With isotropic Eliashberg theory in PBEsol, we obtain for L12 YbIn3 a superconducting critical temperature T_c from the isotropic Eliashberg equations of 0.0 K. Calculations on Ba2BiSb2 (Immm) with PBEsol yield a temperature coefficient of the phonon-limited resistivity at room temperature of 0.34 % per K. With r2SCAN+rVV10, we obtain for BaCu2Ga (P6_3/mmc) a density of 6.28 g/cm3, an E_compound − E_competing phases of 12 meV/atom, an atomisation energy per atom of 3.62 eV per atom and a DOS at E_F of 0.47 per eV per atom. Calculations on Ba7HfSn6O21 (P4/mmm) with a calculation of effective masses (r2SCAN on HSE06's structure, without spin-orbit coupling) yield a m_h* along the lightest direction of 1.38 m₀, an effective hole mass m_h* along the direction of largest mass of 11.8 m₀, a splitting between the top two valence bands at the VBM of 0.10 eV, a minimum energy separation to the next conduction band for states near the CBM of 0.45 eV, a smallest energy separation to the next band among states near the valence band maximum of 0.01 eV and an energy of the lowest opposite-spin conduction state above the conduction band minimum of 0.00 eV. Calculations on Sc2MoO6 (P-31m) with r2SCAN+rVV10 with independent particles and HSE06's gap, where absorption reaches 1 per μm yield a threshold energy hν for an absorption coefficient of 1 per micron of 3.03 eV. Calculations on Ba2B6O9(OH)4 (P2_1) with r2SCAN, of the electrons alone, at long wavelengths yield an optical index n of 1.657 and a birefringence Δn of 0.045. Calculations on SnGeO3 (R-3) (start: r²SCAN) with G₀W₀@r2SCAN yield a lowest direct r2SCAN+G0W0 bandgap of 4.92 eV and a difference between the direct and fundamental band gaps (G0W0 from r2SCAN) of 0.87 eV. With HSE06, we obtain for Ag2GaTe2Br (I-4m2) a calculated E_g of 0.82 eV. Calculations on NiGe3P4 (P-43m) with r2SCAN+rVV10 yield a magnetic moment per atom of 0.00 μB per atom. With r2SCAN+rVV10, for the best-conducting or the mean polarisation, we obtain for BiTh2N2 (I4/mmm) a lowest plasmon energy for the most conductive or the average polarisation of 1.70 eV. Calculations on BaPd2Si2 (I4/mmm) with r2SCAN yield an energy width of the hyperbolic regime of 0.00 eV, a chroma C* of 21, a CIELAB lightness of 83, a red–green coordinate a* of -2, a CIE b* of 21 and a lowest plasma energy ħω_p over all polarisations of 3.77 eV. Calculations on BaSrNH (P3m1) with DD-r2SCANH with spin-orbit coupling yield an E_g^dir − E_g (DD-r2SCANH) of 0.05 eV. With r2SCAN+rVV10 with independent particles and G0W0's gap, at 230 nm, we obtain for Cs2MgI2Cl2 (I4/mmm) an optical birefringence at λ = 230 nm (provided ħω is below the direct bandgap) of 0.067 and a sub-direct-gap refractive index n(230 nm) of 1.90. With r2SCAN, we obtain for BaGaGe (P-6m2) an energy width of the hyperbolic regime of 0.22 eV, a chroma C* of 11, a CIELAB lightness of 71, a red–green coordinate a* of -6, a CIE b* of 9 and a lowest plasma energy ħω_p over all polarisations of 2.32 eV. Measurements on In2S3 (β, I41/amd) find a band gap of 2.1 eV (indirect). Calculations on In2S3 (P-3m1) with HSE06 yield a calculated E_g of 1.48 eV. With optB86b-vdW, we obtain for TaNbSe (P4/nmm) a V/N of 18.7 Å³/atom. With r2SCAN, we obtain for SrCd2Ge2 (I4/mmm) an α²F-weighted log-average phonon energy from r2SCAN of 7.2 meV, an intrinsic London penetration depth calculated with r²SCAN of 75 nm, a r2SCAN superconducting coherence length in the clean limit of 47 nm, a Fermi-surface variation of the superconducting energy gap Δ calculated with r2SCAN of 30 % and a twice the first moment of the Eliashberg function α²F(ω) in r2SCAN of 138 meV². Calculations on Sr3Bi4I2 (I4/mmm) with r2SCAN, for the best-conducting or the mean polarisation yield a lowest plasmon energy for the most conductive or the average polarisation of 13.40 eV. With PBEsol, we obtain for TiMo2C2 (P-3m1) a magnetic moment per atom of 0.00 μB per atom. Calculations on Pb2ScF7 (Immm) with r2SCAN yield an electronic part of the relative permittivity (ε_el) of 3.38, a lowest optical phonon frequency of 29 cm⁻¹ and a frequency of the highest phonon mode of 462 cm⁻¹. Calculations on Cs3LaCl6 (Fm-3m) with r2SCAN, of the electrons alone, at long wavelengths yield a birefringence Δn of 0.000 and an optical index n of 1.540. With r2SCAN, of the electrons alone, at long wavelengths, we obtain for NaRhTe2 (R-3m) a birefringence Δn of 1.369 and an optical index n of 3.930. Calculations on BiSbO3 (P4_1) with r2SCAN yield a formation energy from the elements of -1.34 eV per atom. Calculations on CsAlO2 (Fd-3m) with HSE06, on the structure from r2SCAN, of the electrons alone yield a n_HSE06 of 1.733 and a Δn (HSE06) of 0.000. With Slack's formula on r2SCAN's elastic constants, we obtain for Sm2OSeF2 (P6_3/m) a lattice thermal conductivity at room temperature from the Slack model of 2.9 W/(m K). Calculations on RbTlI4 (I4mm) with r2SCAN yield a density of 4.60 g/cm3, an E_compound − E_competing phases of 22 meV/atom and an atomisation energy per atom of 2.15 eV per atom. With HSE06, we obtain for Li5AgAs2 (Pm) a magnetic moment per atom of 0.00 μB per atom. With r2SCAN, we obtain for Cs2YF5 (P4/mmm) a V/N of 25.2 Å³/atom. Calculations on CaZnBeN2 (Fmmm) with r2SCAN with independent particles and HSE06's gap, where absorption reaches 1 per μm (remark: by direct transitions alone, 0.33 eV above the indirect gap) yield a threshold energy hν for an absorption coefficient of 1 per micron of 3.38 eV. Calculations on Rb3GaF6 (Fm-3m) with r2SCAN yield a density of 4.00 g/cm3, an E_compound − E_competing phases of 19 meV/atom and an atomisation energy per atom of 4.06 eV per atom. With r2SCAN, we obtain for Sn(SeO3)2 (P-3) a formation energy from the elements of -1.09 eV per atom. With r2SCAN+rVV10, we obtain for Mn2As (P4/nmm) a formation energy from the elements of -0.38 eV per atom.